Relaxed structures from a DFT study of C on O's site in ZnO (P63mc)

They can include metastable forms and reference structures, such as a clean host or a free molecule. Learned potentials proposed many of the starting structures, and made any amorphous part.

A periodic cell (CO69Zn70, charge +3, net moment 1 μB), relaxed in HSE06:
140
Lattice="0 11.2078 -5.2115 8.0885 -8.4059 -5.2115 -8.0885 -8.4059 -5.2115" pbc="T T T"
O 0.031 -9.307 -13.748
O -0.069 -3.626 -13.562
Zn -0.084 -7.52 -13.041
Zn -1.63 -4.654 -12.957
Zn -3.199 -1.908 -13.046
Zn 3.25 -1.766 -12.966
Zn -0.023 -1.746 -12.951
Zn 1.611 -4.341 -12.902
O -4.776 0.762 -11.21
O 0.012 -13.057 -11.06
O 1.615 -10.273 -11.083
O -1.575 -10.25 -11.096
O -3.206 -7.461 -11.062
O 0.039 -7.459 -11.122
O 3.216 -7.465 -11.088
O -3.174 -1.935 -11.068
O 4.861 0.931 -11.062
O -1.59 -4.694 -11.009
O 1.619 -4.631 -11.002
O 0.014 -1.845 -10.99
O 3.233 -1.837 -11.002
O -1.627 0.932 -11.042
O 1.61 0.924 -11.035
Zn -4.786 -1.049 -10.457
Zn -3.286 1.828 -10.476
Zn -1.615 -12.091 -10.431
Zn 1.616 -12.117 -10.398
Zn 0.025 -9.325 -10.425
Zn -1.583 -6.557 -10.409
Zn 1.619 -6.51 -10.429
Zn -3.223 -3.782 -10.414
Zn -0.017 -3.705 -10.364
Zn 3.257 -3.704 -10.387
Zn -1.619 -0.929 -10.399
Zn 4.862 -0.935 -10.404
Zn -0.007 1.855 -10.408
Zn 3.2 1.857 -10.41
Zn 6.281 1.98 -10.371
Zn -0.19 -14.782 -10.279
Zn 1.619 -0.918 -10.345
C -6.712 2.47 -9.959
O -6.635 2.254 -8.702
O -1.631 -12.102 -8.458
O -3.183 -9.311 -8.494
O 0.016 -9.325 -8.463
O 3.224 -9.326 -8.453
O 1.62 -6.539 -8.469
O -6.47 -3.744 -8.465
O 6.497 -3.732 -8.465
O -4.863 -0.952 -8.487
O -3.26 1.876 -8.49
O 6.483 1.887 -8.469
O -1.63 4.626 -8.459
O 1.626 4.628 -8.466
O 4.868 4.634 -8.467
O 1.617 -12.118 -8.429
O -4.862 -6.564 -8.426
O -1.61 -6.558 -8.445
O 4.852 -6.539 -8.442
O -3.258 -3.772 -8.441
O -0.012 -3.728 -8.391
O 3.253 -3.726 -8.419
O -1.636 -0.938 -8.411
O 1.617 -0.937 -8.357
O 4.877 -0.928 -8.434
O 3.235 1.845 -8.432
O 0.016 1.85 -8.424
O -4.8 4.756 -8.349
Zn -4.673 -10.39 -7.982
Zn -1.656 6.484 -7.855
Zn 1.639 6.488 -7.875
Zn 1.613 -10.251 -7.797
Zn 4.818 -10.264 -7.834
Zn -1.584 -10.247 -7.806
Zn -3.221 -7.472 -7.812
Zn 0.015 -7.47 -7.812
Zn 3.226 -7.464 -7.819
Zn -4.873 -4.682 -7.806
Zn -1.631 -4.696 -7.829
Zn 1.629 -4.675 -7.848
Zn 4.877 -4.664 -7.836
Zn -6.473 -1.889 -7.834
Zn -3.236 -1.921 -7.834
Zn -0.016 -1.867 -7.778
Zn 3.259 -1.867 -7.802
Zn 6.494 -1.874 -7.848
Zn -4.639 0.793 -7.766
Zn -1.608 0.946 -7.849
Zn 1.622 0.937 -7.765
Zn 4.844 0.93 -7.812
Zn -3.226 3.721 -7.778
Zn 0.005 3.729 -7.836
Zn 3.243 3.723 -7.832
Zn 1.4 9.473 -6.126
O -1.669 -4.716 -5.852
O 1.632 -4.711 -5.872
O 4.902 -4.677 -5.862
O -3.275 -1.87 -5.86
O -1.649 0.95 -5.863
O -0.001 3.731 -5.852
O 3.246 3.715 -5.851
O -1.63 6.531 -5.869
O 1.638 6.505 -5.885
O -3.283 -7.5 -5.836
O -0.004 -7.494 -5.842
O 3.25 -7.497 -5.845
O 6.501 -7.465 -5.847
O -4.883 -4.689 -5.829
O 3.261 -1.881 -5.797
O -3.244 3.732 -5.817
O -0.021 -1.893 -5.744
O 1.618 0.903 -5.734
Zn -0.014 -3.841 -5.312
Zn 3.252 -3.792 -5.277
Zn 1.634 -0.991 -5.281
Zn -1.682 -0.91 -5.28
Zn 4.905 -0.922 -5.257
Zn 0.001 7.341 -5.272
O -6.517 -7.573 -5.242
Zn -1.62 -6.585 -5.223
Zn 1.619 -6.573 -5.227
Zn 4.819 -6.519 -5.224
Zn -3.247 -3.73 -5.226
Zn -4.882 -0.937 -5.204
Zn -3.255 1.877 -5.193
Zn -0.041 1.879 -5.246
Zn 3.28 1.87 -5.227
Zn 1.63 4.625 -5.229
Zn -1.618 4.651 -5.224
Zn -4.701 -6.446 -5.073
O -0.012 -3.852 -3.31
O 3.259 -3.826 -3.303
O -1.657 -0.911 -3.265
O -3.223 -3.711 -3.248
O 0 1.857 -3.228
Zn -0.137 -1.994 -2.996
O 1.596 -1.033 -3.017
Zn 1.61 0.895 -2.936
Zn -1.629 0.948 -2.619
Zn 0.009 3.742 -2.612

A periodic cell (CO69Zn70, charge +3, net moment 1 μB), relaxed in HSE06:
140
Lattice="0 11.2078 -5.2115 8.0885 -8.4059 -5.2115 -8.0885 -8.4059 -5.2115" pbc="T T T"
O -0.267 -4.106 -13.93
O -0.009 -9.345 -13.679
Zn -0.017 -7.518 -12.965
Zn 1.676 -4.739 -13.028
Zn -3.241 -1.856 -12.988
Zn 3.226 -1.865 -13.035
Zn -1.907 -4.852 -12.912
Zn -0.009 -1.582 -12.934
O 0.099 -12.915 -11.195
O -1.608 -10.284 -11.063
O 1.642 -10.19 -11.065
O 1.563 -4.666 -11.109
O -0.016 -1.884 -11.051
O 3.188 -1.887 -11.071
O -4.844 0.952 -11.061
O -3.227 -7.502 -11.029
O 0.003 -7.47 -11.019
O 3.229 -7.428 -11.041
O -1.65 -4.692 -11.016
O -3.218 -1.857 -11.027
O -1.615 0.917 -11.047
O 1.6 0.918 -11.03
O 4.814 0.924 -11.047
Zn -1.572 -12.158 -10.463
Zn 1.668 -12.015 -10.425
Zn -0.007 -9.342 -10.409
Zn -1.618 -6.569 -10.382
Zn 1.602 -6.528 -10.395
Zn -0.035 -3.751 -10.41
Zn -3.251 -3.715 -10.39
Zn 3.184 -3.741 -10.423
Zn 4.801 -0.973 -10.441
Zn -4.836 -0.946 -10.422
Zn -1.626 -0.924 -10.362
Zn 1.61 -0.938 -10.38
Zn -6.47 1.629 -10.364
Zn -3.21 1.856 -10.4
Zn -0.011 1.852 -10.38
Zn 3.201 1.853 -10.381
Zn 6.422 1.616 -10.295
C -0.41 -15.465 -9.975
O -1.628 -12.159 -8.478
O 1.614 -12.129 -8.458
O -4.768 -6.5 -8.478
O 3.206 -3.765 -8.456
O -6.424 -3.677 -8.499
O 6.408 -3.704 -8.499
O 4.812 -0.977 -8.471
O -4.845 -0.904 -8.455
O -6.5 1.849 -8.461
O -4.92 4.669 -8.514
O -0.001 -9.363 -8.435
O -3.238 -9.346 -8.443
O 3.242 -9.321 -8.43
O -1.589 -6.542 -8.419
O 1.627 -6.544 -8.428
O 4.869 -6.529 -8.41
O -3.218 -3.712 -8.425
O -0.005 -3.739 -8.448
O -1.62 -0.909 -8.397
O 1.599 -0.938 -8.412
O 6.41 1.745 -8.367
O -3.242 1.873 -8.426
O -0.02 1.868 -8.389
O 3.199 1.852 -8.403
O -1.656 4.675 -8.447
O 1.563 4.674 -8.441
O 4.759 4.675 -8.366
Zn -4.827 -10.306 -7.831
Zn -1.629 -10.261 -7.812
Zn 4.834 -10.279 -7.816
Zn 1.635 -10.232 -7.79
Zn -3.184 -7.487 -7.821
Zn 0.017 -7.493 -7.804
Zn 3.234 -7.465 -7.791
Zn -1.617 -4.673 -7.809
Zn 1.595 -4.682 -7.799
Zn -4.841 -4.63 -7.845
Zn 4.831 -4.648 -7.813
Zn -3.243 -1.851 -7.803
Zn -0.018 -1.885 -7.807
Zn 3.209 -1.907 -7.824
Zn -6.457 -1.824 -7.823
Zn 6.447 -1.844 -7.824
Zn 4.764 0.839 -7.776
Zn -4.84 0.931 -7.791
Zn -1.634 0.946 -7.754
Zn 1.584 0.918 -7.772
Zn -3.263 3.744 -7.837
Zn -0.046 3.747 -7.808
Zn 3.131 3.721 -7.794
Zn -1.635 6.547 -7.847
Zn 1.611 6.547 -7.845
Zn -7.27 -6.301 -6.093
O -4.86 -4.643 -5.856
O -3.286 3.755 -5.867
O -1.646 6.564 -5.869
O 1.624 6.579 -5.866
O -3.227 -7.49 -5.84
O -0.001 -7.501 -5.826
O 3.248 -7.487 -5.81
O -1.624 -4.677 -5.831
O 1.629 -4.685 -5.825
O 4.886 -4.689 -5.835
O -0.01 -1.884 -5.827
O 3.248 -1.889 -5.847
O -3.242 -1.843 -5.824
O -0.018 3.764 -5.803
O 3.232 3.752 -5.831
O -0.021 9.351 -5.844
O 1.62 0.931 -5.748
O -1.607 0.961 -5.731
O 6.575 -7.469 -5.276
Zn 1.624 -0.992 -5.258
Zn 3.287 1.894 -5.26
Zn -1.678 4.7 -5.264
Zn 1.628 4.715 -5.257
Zn 1.593 -6.551 -5.207
Zn -4.736 -6.478 -5.246
Zn -1.593 -6.541 -5.214
Zn 0.003 -3.758 -5.215
Zn -3.215 -3.708 -5.22
Zn 3.244 -3.743 -5.215
Zn -1.615 -0.956 -5.22
Zn 4.863 -0.967 -5.207
Zn -4.84 -0.882 -5.193
Zn -3.266 1.914 -5.211
Zn 0.023 1.915 -5.241
Zn -0.017 7.42 -5.226
Zn 4.696 -6.451 -5.087
O -3.261 -3.731 -3.244
O -0.013 -3.733 -3.238
O 3.245 -3.75 -3.241
O 1.623 -0.978 -3.243
O -1.617 -0.924 -3.2
O 0.077 1.901 -3.03
Zn -1.597 0.948 -2.888
Zn 1.771 0.873 -2.926
Zn -0.011 3.943 -2.753
Zn -0.008 -1.888 -2.62

A periodic cell (CO69Zn70, net moment 2 μB), relaxed in HSE06:
140
Lattice="0 11.2078 -5.2115 8.0885 -8.4059 -5.2115 -8.0885 -8.4059 -5.2115" pbc="T T T"
O -0.009 -9.336 -13.674
O -0.005 -3.739 -13.649
Zn -0.002 -7.47 -13.039
Zn -1.627 -4.674 -13.042
Zn 1.616 -4.682 -13.045
Zn -3.241 -1.858 -13.035
Zn -0.003 -1.873 -13.028
Zn 3.226 -1.873 -13.023
O -1.631 -10.27 -11.056
O 1.603 -10.275 -11.055
O -3.237 -7.473 -11.057
O 0.001 -7.471 -11.061
O 3.238 -7.47 -11.055
O -1.623 -4.678 -11.064
O 1.622 -4.677 -11.064
O -3.238 -1.875 -11.057
O -0.007 -13.072 -11.046
O -0.004 -1.871 -11.049
O 3.233 -1.872 -11.046
O -4.819 0.927 -10.996
O -1.604 0.939 -11.049
O 1.623 0.933 -11.05
O 4.85 0.928 -11.05
Zn -6.474 1.86 -10.457
Zn -0.008 -14.937 -10.415
Zn -1.623 -12.135 -10.424
Zn 1.613 -12.139 -10.422
Zn -0.012 -9.337 -10.429
Zn -1.618 -6.543 -10.43
Zn 1.619 -6.54 -10.427
Zn -3.237 -3.743 -10.433
Zn -0.001 -3.75 -10.447
Zn 3.233 -3.742 -10.425
Zn -4.853 -0.948 -10.416
Zn -1.625 -0.932 -10.438
Zn 1.615 -0.935 -10.431
Zn 4.851 -0.939 -10.422
Zn -3.208 1.876 -10.394
Zn 0.011 1.873 -10.419
Zn 3.238 1.871 -10.423
Zn 6.476 1.864 -10.446
O 0.017 -9.332 -8.451
O 3.222 -9.335 -8.451
O -1.597 -6.534 -8.453
O 0.005 -3.754 -8.47
O -3.222 -3.721 -8.455
O -1.632 -0.918 -8.462
O 1.611 -0.936 -8.451
O -6.477 1.86 -8.467
O 6.469 1.866 -8.465
O -1.615 -12.141 -8.444
O 1.614 -12.144 -8.442
O -3.171 -9.325 -8.45
O -4.806 -6.491 -8.446
O 1.632 -6.534 -8.447
O 4.872 -6.538 -8.437
O -6.471 -3.731 -8.445
O 3.239 -3.736 -8.445
O 6.479 -3.745 -8.435
O -4.863 -0.937 -8.439
O 4.849 -0.937 -8.443
O -3.228 1.866 -8.422
O 0.009 1.873 -8.441
O 3.236 1.871 -8.444
O -1.618 4.649 -8.441
O -4.846 4.666 -8.427
O 1.623 4.687 -8.441
O 4.848 4.68 -8.45
Zn -0.022 -1.881 -7.879
Zn -1.581 -10.276 -7.815
Zn 1.618 -10.275 -7.818
Zn 4.818 -10.286 -7.816
Zn -4.775 -10.203 -7.751
Zn -3.21 -7.461 -7.817
Zn 0.016 -7.467 -7.819
Zn 3.248 -7.47 -7.821
Zn -1.615 -4.669 -7.828
Zn 1.623 -4.669 -7.818
Zn 4.854 -4.67 -7.811
Zn -4.84 -4.633 -7.814
Zn -6.485 -1.863 -7.821
Zn -3.238 -1.858 -7.823
Zn 3.229 -1.869 -7.826
Zn 6.47 -1.87 -7.823
Zn -4.859 0.935 -7.827
Zn -1.604 0.938 -7.807
Zn 1.621 0.931 -7.824
Zn 4.855 0.934 -7.824
Zn -3.233 3.729 -7.798
Zn 0.012 3.74 -7.809
Zn 3.234 3.741 -7.818
Zn -1.644 6.51 -7.812
Zn 1.621 6.566 -7.824
O -1.635 -4.686 -5.85
O -0.071 -1.908 -5.914
O -0.005 9.336 -5.902
O -3.23 -7.474 -5.837
O 0.01 -7.469 -5.839
O 3.238 -7.471 -5.84
O 6.472 -7.47 -5.842
O -6.46 -7.448 -5.786
O -4.858 -4.666 -5.836
O 1.622 -4.663 -5.836
O 4.84 -4.658 -5.828
O -3.259 -1.873 -5.847
O 3.205 -1.854 -5.845
O -1.606 0.935 -5.827
O 1.617 0.907 -5.843
O -3.232 3.733 -5.823
O 0.005 3.722 -5.827
O 3.231 3.728 -5.84
O -1.622 6.528 -5.835
O 1.616 6.538 -5.844
Zn 1.526 -0.981 -5.267
Zn -4.828 -6.525 -5.188
Zn -1.61 -6.545 -5.209
Zn 1.625 -6.532 -5.209
Zn 4.854 -6.533 -5.219
Zn -0.017 -3.754 -5.232
Zn -3.237 -3.735 -5.213
Zn 3.227 -3.713 -5.192
Zn -4.869 -0.932 -5.219
Zn -1.643 -0.939 -5.229
Zn 4.834 -0.933 -5.215
Zn -3.232 1.862 -5.207
Zn 0.018 1.854 -5.188
Zn 3.23 1.856 -5.213
Zn -1.611 4.661 -5.202
Zn 1.619 4.671 -5.214
Zn -0.003 7.478 -5.232
O -0.035 -3.785 -3.252
O -3.247 -3.746 -3.233
O 3.24 -3.679 -3.209
O -1.68 -0.937 -3.25
C 1.62 -0.938 -3.226
O 0.054 1.847 -3.204
Zn -0.066 -1.902 -2.7
Zn -1.591 0.926 -2.611
Zn 0.01 3.729 -2.601
Zn 1.716 0.971 -2.539

A periodic cell (CO69Zn70, charge -1, net moment 1 μB), relaxed in HSE06:
140
Lattice="0 11.2078 -5.2115 8.0885 -8.4059 -5.2115 -8.0885 -8.4059 -5.2115" pbc="T T T"
O -0.003 -3.741 -13.665
O -0.017 -9.346 -13.647
Zn 0.002 -7.466 -13.056
Zn 1.617 -4.686 -13.064
Zn -1.618 -4.681 -13.044
Zn -3.226 -1.878 -13.026
Zn -0.001 -1.879 -13.039
Zn 3.227 -1.878 -13.035
O -3.243 -7.479 -11.051
O 0 -7.47 -11.067
O 3.237 -7.468 -11.064
O -1.618 -4.684 -11.063
O 1.621 -4.677 -11.076
O -0.002 -1.876 -11.06
O 3.232 -1.876 -11.057
O -1.597 0.937 -11.052
O 1.623 0.939 -11.062
O 4.842 0.927 -11.052
O -0.013 -13.056 -11.036
O -1.652 -10.259 -11.036
O 1.603 -10.267 -11.037
O -3.225 -1.883 -11.046
O -4.798 0.901 -10.927
Zn 1.616 -0.933 -10.451
Zn -6.472 1.869 -10.516
Zn 0.003 -14.941 -10.444
Zn -1.638 -12.129 -10.419
Zn 1.613 -12.137 -10.419
Zn -0.024 -9.333 -10.428
Zn -1.626 -6.552 -10.428
Zn 1.618 -6.54 -10.436
Zn 0.002 -3.751 -10.449
Zn -3.228 -3.747 -10.421
Zn 3.229 -3.742 -10.426
Zn -4.846 -0.969 -10.394
Zn -1.619 -0.93 -10.437
Zn 4.844 -0.936 -10.42
Zn -3.202 1.877 -10.395
Zn 0.009 1.881 -10.435
Zn 3.24 1.879 -10.438
Zn 6.471 1.864 -10.445
O 3.233 -9.337 -8.45
O -1.608 -6.545 -8.451
O 1.63 -6.536 -8.455
O -4.779 -6.438 -8.46
O 0.007 -3.754 -8.474
O -1.618 -0.916 -8.464
O 1.611 -0.93 -8.481
O -6.477 1.863 -8.486
O -0.003 1.88 -8.463
O 3.246 1.877 -8.466
O 6.462 1.861 -8.455
O 4.86 4.663 -8.454
O -1.61 -12.146 -8.441
O 1.615 -12.142 -8.44
O -3.216 -9.357 -8.419
O 0.007 -9.334 -8.449
O 4.878 -6.545 -8.438
O -6.472 -3.716 -8.439
O -3.208 -3.705 -8.445
O 3.234 -3.735 -8.449
O 6.46 -3.725 -8.427
O -4.855 -0.949 -8.412
O 4.834 -0.934 -8.445
O -3.221 1.863 -8.414
O -1.629 4.639 -8.445
O -4.848 4.664 -8.445
O 1.623 4.668 -8.442
Zn -0.005 -1.877 -7.868
Zn 1.62 0.941 -7.861
Zn -1.61 -10.276 -7.819
Zn 1.619 -10.269 -7.829
Zn 4.847 -10.283 -7.819
Zn -3.243 -7.485 -7.825
Zn 0.009 -7.466 -7.824
Zn 3.252 -7.468 -7.826
Zn -1.613 -4.677 -7.827
Zn 1.622 -4.669 -7.815
Zn 4.848 -4.675 -7.81
Zn -4.835 -4.612 -7.807
Zn -6.485 -1.857 -7.805
Zn 3.211 -1.864 -7.811
Zn 6.447 -1.858 -7.803
Zn -3.216 -1.848 -7.802
Zn -4.862 0.938 -7.848
Zn -1.598 0.936 -7.8
Zn 4.846 0.932 -7.816
Zn -3.242 3.725 -7.803
Zn 0.005 3.739 -7.812
Zn 3.24 3.739 -7.821
Zn -1.653 6.498 -7.802
Zn 1.625 6.553 -7.819
Zn -4.89 -10.257 -7.706
O -1.623 -4.676 -5.851
O -0.046 -1.892 -5.919
O 1.615 0.984 -5.914
O -3.225 -7.472 -5.837
O 0.011 -7.46 -5.846
O 3.236 -7.462 -5.847
O 6.467 -7.468 -5.844
O -6.463 -7.434 -5.834
O -4.852 -4.651 -5.827
O 1.621 -4.661 -5.84
O 4.829 -4.65 -5.831
O -3.238 -1.862 -5.827
O 3.178 -1.84 -5.849
O -1.603 0.93 -5.823
O -3.238 3.729 -5.824
O -0.005 3.742 -5.833
O 3.239 3.746 -5.845
O -1.633 6.523 -5.825
O 1.616 6.533 -5.831
O -0.027 9.313 -5.837
Zn -4.843 -6.532 -5.22
Zn -1.612 -6.535 -5.212
Zn 1.624 -6.522 -5.207
Zn 4.855 -6.525 -5.223
Zn -3.224 -3.73 -5.208
Zn -0.004 -3.725 -5.219
Zn 3.214 -3.687 -5.177
Zn -4.857 -0.928 -5.22
Zn -1.6 -0.944 -5.19
Zn 1.516 -0.88 -5.173
Zn 4.79 -0.939 -5.177
Zn -3.228 1.855 -5.208
Zn 0.021 1.867 -5.189
Zn 3.223 1.867 -5.217
Zn -1.621 4.66 -5.192
Zn 1.618 4.665 -5.21
Zn -0.008 7.463 -5.21
O -0.046 -3.845 -3.25
O 3.262 -3.751 -3.206
O -3.249 -3.748 -3.23
O -1.633 -0.965 -3.219
C 1.627 -0.932 -3.204
O 0.02 1.911 -3.218
Zn 0.051 -1.955 -2.664
Zn 1.717 0.941 -2.664
Zn -1.563 0.908 -2.62
Zn -0.001 3.755 -2.594
